1. Fe2Co3Ni (P4mm): DFT-PBEsol formation energy 0.03 eV atom⁻¹
2. Pb2Cd2S3Te (R3m): vdW-DF3-opt2 formation energy -0.46 eV atom⁻¹